First-principles data

CrNbCSi [R3m] | PBEsol | lattice constant a: 2.969 Å | lattice constant c: 19.16 Å | density: 6.300 g/cm³ | mean distance to the nearest neighbour: 2.163 Å | shortest distance from Cr to its first shell of neighbours: 1.944 Å | longest distance from Cr to its first shell of neighbours: 1.944 Å
SrSnF4 [R-3m, rhombohedral] | SevenNet-l3i5 (machine-learned potential) (remark: without LO-TO splitting) | top optical phonon: 281 cm-1
MgCd2SSe2 [Imm2, orthorhombic] | PET-OMAD-S (machine-learned potential) | volume: 26 Å³/atom
ZrTiSiGe [Pm] | PBEsol | lattice constant a: 2.964 Å | lattice constant b: 3.769 Å | lattice constant c: 5.983 Å | density: 6.056 g/cm³ | mean distance to the nearest neighbour: 2.641 Å | β of the conventional cell: 100.4 °
Ru2PtAgAl [I4mm, tetragonal], +4.5% axial strain along [110] at fixed cross-section | PBEsol (remark: doubtful) | energy relative to the unstrained cell: 27.51 meV/atom
In4Te2SeS [P3m1, trigonal], -1.5% biaxial strain parallel to (0001) | CHGNet 0.3.0+D3(BJ) (machine-learned potential) (remark: doubtful: it relaxed to a cell whose proportions differ from the given one's by over 8%) | energy relative to the unstrained cell: 1.092 meV/atom | mean in-plane stress, positive in tension: -0.353 GPa
CdZnSi2O6 [R3, rhombohedral] | PBEsol | lattice constant a: 4.840 Å | lattice constant c: 14.50 Å | density: 5.586 g/cm³ | mean distance to the nearest neighbour: 1.842 Å
chalcopyrite silver gallium selenide [I-42d, tetragonal] | PET-MAD-S 1.6 (machine-learned potential) | bulk modulus: 53 GPa; vs expt.: bulk modulus = 59.8 GPa (chalcopyrite)